When FeCoB2 (Amm2) is calculated with PBEsol, the length of lattice vector a is 3.002 Å, the cell length b is 2.810 Å, the lattice parameter c is 7.234 Å, the ρ is 7.421 g/cm³ and the average nearest-neighbor distance is 1.957 Å.